Computed values

Calculations on Bi$_{2}$HgO$_{4}$ (space group C2/m) with r²SCAN+D4 yield an E$_{hull}$ (compound itself excluded from the hull) of 24 meV atom⁻¹. With r2SCAN, we obtain for Sc$_{17}$Ti$_{4}$Ta$_{4}$C$_{21}$ (space group P-1) an E$_{hull}$ (compound itself excluded from the hull) of 23 meV atom⁻¹ and a density of states at the Fermi energy of 0.21 per eV per atom.